With HSE06 hybrid DFT, we obtain for a Sn dopant on a vanadium site in tetragonal Ta2VO6 (space group P42/mnm, #136) (sublattice concentration 1/4) (remark: not the ground state) a computed widest gap near the Fermi level of 1.028 eV, a computed gap between filled and empty levels of 1.028 eV, a net spin moment of the cell of 9 μB and a largest spin moment on one atom of 2.568 μB.
With r2SCAN meta-GGA, we obtain for orthorhombic Cr3C2(110) surface (space group Cmcm, #63) (film thickness 8.0 Å) a mean distance to the nearest neighbour of 1.921 Å, a distance between the film's outermost nuclei of 6.776 Å and a shortest distance between two atoms of 1.849 Å.
With HISS, we obtain for the neutral Mg vacancy in tetragonal Mg2LaZn4 (space group I4/mmm, #139) (supercell size: 28 atoms) a density of states within about 0.4 eV of the Fermi level of 0.347 states/eV per atom.
With HSE06 hybrid DFT, we obtain for Ge2Si3 (space group I-4m2) a computed widest gap near the Fermi level of 1.016 eV and a computed gap between filled and empty levels of 1.016 eV.
With DFT (PBEsol), we obtain for a C dopant on a N site (next to 1 Nb, 3 Ta and 2 V) in orthorhombic Ta2NbVN4 (space group Pmm2, #25) (sublattice concentration 1/16) a substitution energy of 1.91 eV.
Calculations on an Al dopant on a Zn site (site 2 of 3) in monoclinic Zn3S2Se (space group P21, #4) (sublattice concentration 1/12) with HSE06 hybrid DFT yield a computed widest gap near the Fermi level of 2.674 eV and a computed gap between filled and empty levels of 0.000 eV.
Calculations on tetragonal Zr4TiIn5(110) surface (space group P4/mmm, #123) (film thickness 6.5 Å) with HSE06 hybrid DFT yield a density of states within about 0.2 eV of the Fermi level of 0.837 states/eV per atom.
With r2SCAN meta-GGA, we obtain for Mn substituting for Mg (next to 12 Mg) in Mg14CuBi (space group P-6m2) (1 in 28) a substitution energy of 0.17 eV.
With DFT-LDA, we obtain for the (100) surface of In2AlSb3 (space group Pmmn) (10.0 Å film) a work function of 4.45 eV.
With DFT-LDA, we obtain for Mn substituting for Cu in Au3Cu (space group Pm-3m) (25% Mn) a density of states within about 0.4 eV of the Fermi level of 0.374 states/eV per atom, a spin polarisation near the Fermi level of -26.87 %, a net spin moment of the cell of 4.551 μB and a largest spin moment on one atom of 3.905 μB.
Calculations on the (0001) surface of Cr3Fe (space group R-3m) (4.0 Å film) with MEAM (force field) yield a surface energy of 2.44 J/m².
Calculations on trigonal Hf3NbAl2(10-10) surface (space group P-3m1, #164) (film thickness 8.3 Å) with PET-MAD-S 1.6 (machine-learned potential) yield a surface energy of 2.18 J/m².
With optB88-vdW, we obtain for tetragonal LaPtPdAl2 (space group P4/nmm, #129) a computed band gap of 0.00 eV.
With DFT (PBEsol), we obtain for a Ga dopant on a Sn site in orthorhombic Rb2SnAs2 (space group Ibam, #72) (with 10% gallium) (remark: doubtful: the moment doesn't fit the electron count, so bands are partly filled on this k-mesh) a net spin moment of the cell of 0.713 μB and a largest spin moment on one atom of 0.069 μB.
With rev-vdW-DF2, we obtain for Ti substituting for Zr (site 4 of 4) in Zr5Te6 (space group P-3m1) (1 in 15) (remark: doubtful: it includes the strain energy of another functional's geometry) a substitution energy of 0.51 eV.
With HSE06 hybrid DFT, we obtain for orthorhombic HfAu5 (space group Cmmm, #65) a computed band gap of 0.00 eV.